DFT results

* SiH/t-MoSi₂(112), Si-terminated surface, slab cell with a surface area of 1.24 nm²: rev-vdW-DF2 (remark: lies above a mixture of thinner and denser layers in rev-vdW-DF2) work function at an adsorbate density of 2.4 nm⁻² 4.44 eV, mean Bader charge per adsorbate at 2.4 per nm² 0.01 e
* dissociation of adsorbed CH₂NH₂ into adsorbed CH₂NH and H on Ru(101̄1): harmonic transition-state theory on optB88-vdW//rev-vdW-DF2 (remark: the same calculation in rev-vdW-DF2 missed its lab check on barriers) log10 of the forward rate constant in s⁻¹ at 200 °C 5.6, log10 of the forward rate constant in s⁻¹ at 300 °C 6.8, log10 of the forward rate constant in s⁻¹ at 400 °C 7.7, log₁₀(k_−1/s⁻¹), reverse step, per site with θ = 1 for each reacting adsorbate, T = 300 °C 0.9
* isolated neutral Ca–Rh diatomic system, lowest electronic state found, relative to the separated-atom limit: scalar-relativistic ωB97M-V (remark: not checked against measurements) interaction potential at an internuclear distance of 0.6 Å 905.0 eV, interaction potential at an internuclear distance of 0.7 Å 529.4 eV, interaction potential at an internuclear distance of 0.8 Å 305.3 eV, interaction potential at an internuclear distance of 0.9 Å 180.2 eV, interaction potential at an internuclear distance of 1 Å 109.2 eV, interaction potential at an internuclear distance of 1.1 Å 67.03 eV
* O_i defect in amorphous In-Zn oxide, cation ratio In:Zn = 1:2, at a site where it rests at charge 0 as a peroxide ion, with O bonded to Zn at 1.95 Å, Zn at 2.30 Å, In at 2.31 Å, and O bonded to Zn at 1.93 Å, Zn at 2.11 Å, Zn at 2.41 Å, Fermi level at the conduction band minimum, against ½O2: HSE (remark: a learned potential made the glass; not checked against measurements, and a related check on crystals missed; one site in one model) defect formation energy, q = 0 0.49 eV, defect formation energy, q = -2 -0.61 eV
* Cl–Si(100)(2×1) with one Si–Cl bond per dimer atom, C atom (in C2H4O; bonded to 3 H and C) of reacted MeCHO (inserted into a surface Si-Si bond), adsorption density 0.85 nm⁻²: HSE06 ΔSCF on r2SCAN+rVV10 geometries (remark: not checked against measurements; other products may be lower) core-level C 1s binding-energy shift (relative to C bonded to 3 H and C in gaseous MeCHO) -1.58 eV
* overall reaction Ni(PF₃)₄ (g) + Si₂H₆ (g) → NiSi₂ (s) + 4PF₃ (g) + 3H₂ (g): rev-vdW-DF2 (remark: this method missed its lab check, putting depositions too far uphill) ZPE-uncorrected reaction energy (electronic energies only) 0.36 eV, reaction free energy at 200 °C with each gas at 1 bar -3.14 eV, reaction free energy at 300 °C with each gas at 1 bar -3.79 eV, reaction free energy at 400 °C with each gas at 1 bar -4.44 eV
* one Pd adatom on free-standing monolayer 1H-MoS₂ with a 21.8° pentagon/heptagon tilt grain boundary (Mo-Mo bonded), adsorption geometry, 120-atom sheet under periodic boundary conditions: r2SCAN+rVV10 (remark: the cell has a second, opposite boundary) HOMO energy relative to the vacuum level on the atom's side -5.41 eV, E_LUMO − E_vac (atom side) -5.25 eV
* amorphous Ta₂O₅ with one added Mo atom, total charge +5, sample mean over the set of cells: PBEsol on r2SCAN geometries (remark: not checked against measurements; a learned potential made the glass; a saddle is unconfirmed; a lower path may be missing) migration barrier over 10 Å from the lowest-energy site 3.74 eV
* NiSi (nickel monosilicide) in Pnma, No. 62, free-standing (100) nanofilm (thickness 1.79 nm), [001] transport at 300 K, 28 atomic layers, two Si-terminated surfaces with an as-cut outer Si–Ni interlayer distance of 0.87 Å: PBEsol on rescaled r2SCAN geometries (remark: not checked against measurements) ballistic conductance per unit width G/W 10.0 G₀/nm, ballistic conductance per unit cross-sectional area 0.434 ×10¹⁵ S/m², ballistic conductance per unit area normalised by its bulk value 0.849, electrical conductivity normalized to the bulk value for the same constant relaxation time 0.409
* H_i defect in amorphous In-Ga oxide, cation ratio In:Ga = 1:1, mean over 5 sites with 2 In around the hydroxyl's O: HSE (remark: a learned potential made the glass; not checked against measurements) lowest barrier for a single proton hop to another O in the +1 charge state 0.85 eV
* wurtzite AlN with Mg on 16.7% of the cation sites and Ta on 8.33% of the cation sites, (0001) film at -1% biaxial strain, one quasi-random Al36Mg8Ta4N48 cell: DFT-LDA (remark: not checked against measurements) κ⊥ (static, perpendicular to c, fixed strain) 8.73, clamped static relative permittivity along the c axis 10.55
* dissociation of adsorbed CH₂CHCCH into adsorbed CHCHCCH and H on Cu(111): optB88-vdW//rev-vdW-DF2 (remark: the same calculation in rev-vdW-DF2 missed its lab check) transition-state energy relative to the adsorbed reactant 1.41 eV, ETS relative to the gas-phase reactant 0.08 eV